We ran r2SCAN on r2SCAN+rVV10 geometries on an Al atom (bonded to O and 2 C, and to F of the surface) of intact adsorbed AlMe2(OiPr) on amorphous Al<sub>2</sub>O<sub>3</sub> surface at a coverage of 7.2 F atoms per nm² (coverage 0.90 per nm²) (remark: one small patch, and a learned potential made the glass; the surface is metastable, as it has a lower form; a bond of the surface opens) and found that its ground-state Bader charge of Al is 2.36 e, its Bader charge on Al in the core-hole state, including the charge of the hole is 2.56 e and its ΔN<sub>Bader</sub> of the adsorbate (core-hole state minus ground state, overestimates charge transfer) is 0.11.
We ran r2SCAN on r2SCAN+rVV10 geometries on a surface Al atom (bonded to 8 Al, and to Co of the adsorbate; 0.1 Å below the adsorbate-free surface's top heavy atom; one of 2 alike) beside the adsorbed product of the step Co(C5H5)(CO)* → Co(C5H5)* + CO* (earlier: CoCp(CO)2 dissociates at its bond to CO) on bare Al(111) surface (coverage 0.91 per nm²) (remark: the product may have lower forms) and found that its ground-state Bader charge of Al is 0.61 e and its Bader charge on Al in the core-hole state, including the charge of the hole is -1.43 e.
When the C<sub>i</sub>–Al<sub>Si</sub> complex in 4H-silicon carbide (space group P6<sub>3</sub>mc) (4H polytype, charge -1, on the Si site with 4 C at 1.88 to 1.89 Å and the C site with 4 Si at 1.88 to 1.90 Å, atom: Al with 5 C at 1.95 to 2.12 Å, part of the defect) is calculated with r²SCAN, the ground-state Bader charge of Al is 2.31 e.
When an Al atom (in C2H6AlCl; bonded to 2 C and Cl, and to F of the surface) of reacted AlMe2Cl (turned into C2H6AlClF (with F from the slab, on Si)) on fluorine-passivated Si(111) surface with one F per outermost Si atom (coverage 0.87 per nm²) is calculated with r2SCAN on r2SCAN+rVV10 geometries (remark: an idealized termination; other products may be lower), the ground-state Bader charge of Al is 2.32 e, the Bader charge on Al in the core-hole state, including the charge of the hole is 2.44 e and the ΔN<sub>Bader</sub> of the adsorbate (core-hole state minus ground state, overestimates charge transfer) is 0.19.
We ran r2SCAN on r2SCAN+rVV10 geometries on a surface Al atom (bonded to F and 3 N; 1.7 Å below the adsorbate-free surface's top heavy atom; one of 2 alike) beside intact adsorbed TiCl4 on AlN (0001) face with adsorbed fluorine (F/top-layer Al atomic ratio = 0.75) (coverage 1.00 per nm²) (remark: the slab has an unscreened polarization field; a bond of the surface opens) and found that its ground-state Bader charge of Al is 2.43 e, its Bader charge on Al in the core-hole state, including the charge of the hole is 2.77 e and its initial-state Al 2p3/2 CLS range over like atoms (max − min) is 0.50 eV.
We ran r²SCAN on Al migration by the vacancy mechanism in VN (space group P-6m2) (starting from Al on N's site and a vacancy of N, whose lowest pair has Al moved to V's site) (remark: a structure wasn't relaxed in its final electronic state) and found that its net atomic charge of Al from Bader analysis, lowest-energy state is 2.13 e, its magnetic moment of Al in the lowest-energy state is 0 μ_B, its relaxation volume in the lowest-energy state is 10.6 Å³, its shortest Al-N distance in the lowest-energy state is 1.82 Å and its shortest Al-V distance in the lowest-energy state is 2.21 Å.
We ran r2SCAN on r2SCAN+rVV10 geometries on a surface Al atom (bonded to 6 Ru and 3 Al, and to C and 2 Co of the adsorbate; level with the adsorbate-free surface's top heavy atom) beside intact adsorbed dicobalt hexacarbonyl tert-butylacetylene on pristine RuAl(110) (coverage 1.00 per nm²) (remark: partly dissociated, with a bond stretched by over 18%; at best metastable, as a reacted form is lower) and found that its ground-state Bader charge of Al is 2.04 e and its Bader charge on Al in the core-hole state, including the charge of the hole is 0.65 e.
When an Al atom (bonded to 3 N, and to O of the surface) of intact adsorbed Al(NMe2)3 on amorphous HfO<sub>2</sub> bearing 6.7 OH groups per square nanometer (coverage 0.84 per nm²) is calculated with r2SCAN on r2SCAN+rVV10 geometries (remark: one small patch, and a learned potential made the glass; at best metastable, as a reacted form is lower), the ground-state Bader charge of Al is 2.43 e, the Bader charge on Al in the core-hole state, including the charge of the hole is 2.78 e and the ΔN<sub>Bader</sub> of the adsorbate (core-hole state minus ground state, overestimates charge transfer) is 0.19.